Simulation summary

| compound | space group | functional | real part of the relative permittivity at 633 nm | imaginary part of the dielectric function at 633 nm |
|---|---|---|---|---|
| AuSn2Bi | R3m | r2SCAN+rVV10 | -23 | 18 |
| HfNiZnAl | F-43m | r2SCAN meta-GGA | 1.0 | 16 |
| BaPdGa₄ | Pmma | r2SCAN meta-GGA | -1.7 | 22 |
| Au3Ge | Pmm2 | r2SCAN meta-GGA | -16 | 20 |
| AuSn₂ | Pnnm | r2SCAN meta-GGA | -13 | 39 |
| Ca₂CuGe₃ | Pmm2 | r2SCAN meta-GGA | 14 | 16 |
| Pt₄SnGe | C2/c | r2SCAN meta-GGA | -4.1 | 21 |
| La₃Ir₂B₂N₃ | I4/mmm | r2SCAN meta-GGA | 7.9 | 9.9 |